DFT results

We ran r2SCAN+rVV10 with HSE06 band edges on Pd(111) on Li2O(111) (antifluorite structure) and found that its electron barrier is 5.05 eV.
We ran r2SCAN with HSE06 band edges on the InGaAs$_2$(001)–Nb$_4$N$_5$ interface (remark: this method failed its lab check) and found that its electron barrier is 0.03 eV and its hole barrier is 0.49 eV.
When a film of Ti(0001) on YF$_3$(010) is calculated with r2SCAN+rVV10 with HSE06 band edges, the electron barrier is 3.05 eV.
We ran r2SCAN with HSE06 band edges on the SiGe(110)–WSi$_2$ interface and found that its electron barrier is 0.71 eV and its hole barrier is 0.32 eV.
We ran r2SCAN+rVV10 with HSE06 band edges on BaHI(001) with a Ni$_3$Sn$_4$(001) overlayer (remark: this method failed a lab check: a barrier's change between two metals on one substrate) and found that its electron barrier is 1.33 eV and its hole barrier is 2.16 eV.
When the Ge(110)–TaC interface is calculated with r2SCAN with HSE06 band edges (remark: this method failed its lab check), the electron barrier is 0.53 eV and the hole barrier is 0.13 eV.
We ran r2SCAN with HSE06 band edges on ErSi on GaN(10-10) (remark: this method failed its lab check; 4f levels left out) and found that its electron barrier is 0.88 eV and its hole barrier is 2.28 eV.
When SrVO3 on Si(001) is calculated with r2SCAN with HSE06 band edges (remark: this method failed its lab check), the electron barrier is 0.40 eV and the hole barrier is 0.72 eV.
We ran r2SCAN+rVV10 with HSE06 band edges on Fd-3m LuIr2(100) on 4H SiC(11-20) (remark: this method failed a lab check: a barrier's change between two metals on one substrate) and found that its electron barrier is 1.51 eV and its hole barrier is 1.64 eV.
When the CdZnTe$_2$(110)–Sr interface is calculated with r2SCAN with HSE06 band edges (remark: this method failed a lab check: a barrier's change between two contacts on one III–V crystal; this method failed a lab check: a barrier's change between two nitrides or other such compounds on Si or Ge), the electron barrier is 0.00 eV and the hole barrier is 1.48 eV.
We ran r2SCAN with hybrid band edges on amorphous B0.8Dy0.2O1.5 on 4H-SiC (remark: a learned potential made the glass; this method failed a lab check: barrier for electrons; 4f levels left out) and found that its electron barrier is 2.288 eV.
When the ZnSe(110)–Cr interface is calculated with r2SCAN with HSE06 band edges (remark: this method failed a lab check: a barrier's change between two contacts on one III–V crystal; this method failed a lab check: a barrier's change between two nitrides or other such compounds on Si or Ge), the electron barrier is 0.86 eV and the hole barrier is 1.43 eV. Experimentally, Cr on ZnSe has a Schottky barrier for electrons of 1.26 eV (Cr/Au contact, vapour-phase-grown ZnSe).
We ran r2SCAN+rVV10 with HSE06 band edges on Lu$_2$O$_3$(100) with a Bi(01$\bar{1}$2) overlayer (remark: this method failed a lab check: a barrier's change between two metals on one substrate) and found that its electron barrier is 2.31 eV and its hole barrier is 3.41 eV.
When the 3C-SiC(110)–AuAl$_2$ interface is calculated with r2SCAN with HSE06 band edges (remark: this method failed its lab check), the electron barrier is 0.83 eV and the hole barrier is 1.39 eV.
We ran r2SCAN+rVV10 with HSE06 band edges on MgSiAs$_2$(100) with a PtSn$_2$(111) overlayer (remark: this method failed a lab check: a barrier's change between two metals on one substrate) and found that its electron barrier is 1.02 eV and its hole barrier is 0.73 eV.
We ran r2SCAN with HSE06 band edges on the AlN(000$\bar{1}$)–Sc interface (remark: this method failed its lab check) and found that its electron barrier is 0.87 eV and its hole barrier is 4.74 eV.
We ran r2SCAN with HSE06 band edges on the GaAs(100)–PtGe interface (remark: this method failed a lab check: a barrier's change between two contacts on one III–V crystal; this method failed a lab check: a barrier's change between two nitrides or other such compounds on Si or Ge) and found that its electron barrier is 0.69 eV and its hole barrier is 0.53 eV.
We ran r2SCAN+rVV10 with HSE06 band edges on a film of V(110) on AlF$_3$(01$\bar{1}$2) and found that its electron barrier is 3.22 eV.
We ran r2SCAN with HSE06 band edges on the AlGaN$_2$(0001)–YIr$_2$ interface (remark: this method failed its lab check) and found that its electron barrier is 1.77 eV and its hole barrier is 2.42 eV.
We ran r2SCAN+rVV10 with HSE06 band edges on ScF$_3$(100) with a hexagonal YSi$_2$(10$\bar{1}$0) overlayer (remark: this method failed a lab check: a barrier's change between two metals on one substrate) and found that its electron barrier is 2.33 eV and its hole barrier is 6.47 eV.
We ran r2SCAN+rVV10 with HSE06 band edges on a film of Ag(111) on BaO-terminated BaSnO$_3$(001) and found that its electron barrier is 0.56 eV.
When SrN$_6$(011) with a LaS(100) overlayer is calculated with r2SCAN+rVV10 with HSE06 band edges (remark: this method failed a lab check: a barrier's change between two metals on one substrate), the electron barrier is 0.34 eV and the hole barrier is 4.57 eV.
When Al_Si substitutional impurity at the NiSi(100)∥Si(111) interface (1.3×10¹⁴ atoms/cm²) is calculated with DFT (r2SCAN) (remark: an idealized interface; this method failed its lab check), the electron barrier is 0.32 eV and the hole barrier is 0.45 eV.
When the c-BN(001)–PdCu interface is calculated with r2SCAN with HSE06 band edges (remark: this method failed its lab check), the electron barrier is 3.50 eV and the hole barrier is 2.28 eV.